We ran r2SCAN on Ag migration by the interstitial mechanism in rhombohedral LaAlO3 [R-3c] (path: the lowest for long-range travel, charge +2) (remark: rough, as the host's stress is far from linear; the supercell may bias an open shell's anisotropy; depends on the cell's size; it may have changed its form; not checked against measurements) and found that its migration barrier at +1% strain under uniaxial stress along [100] in the most favourable orientation is 1.930 eV.